Computed values

compound & space group & system & method & remark & (2-/3-) thermodynamic transition level above the valence band edge [eV] & (2-/3-) thermodynamic transition level below the conduction band edge [eV] \\
\hline
HZO (HfZrO4) & Pc & N in an interstitial position (N_{i}), μ_tot(q = -2) = 1 μB, μ_tot(q = -3) = 0 μB & HISS & one charge is never the lowest (negative U); the same atoms are lower as another defect; this method missed its lab check & 3.40 & 3.10 \\